Calculated properties

PBE+rVV10L gives SnVS4 (space group P-3m1, no. 164) a magnetic moment per atom of 0.17 μB/atom. PBE+U gives Gd6CdSi2Te14 (space group P3) a magnetic moment per atom of 0.00 μB/atom. DFT-LDA gives ZnFeAsCl (space group Cm, no. 8) (-1.2% biaxial strain parallel to (001)) a magnetic moment per atom of 0.00 μB/atom. DFT (PBE) predicts that InCr2LiF8 (space group I422, no. 97) has a magnetic moment per atom of 0.67 μB/atom.